Calculated properties

Within r2SCAN+rVV10, a surface Ru atom (bonded to 9 Ru, and to C and Hf of the adsorbate; 0.1 Å above the adsorbate-free surface's top heavy atom) beside reacted HfCp2Me2 (split into C11H13Hf (on Ru) and CH3 (on Ru)) on bare Ru(0001) slab (coverage 0.99 per nm²) (remark: other products may be lower) is found to have a minimum Ru–Ru bond length of 2.60 Å, a max. Ru-Ru bond distance of 2.76 Å, a r(Ru_surf–C_ads) of 2.15 Å and a r(Ru_surf–Hf_ads) of 2.72 Å.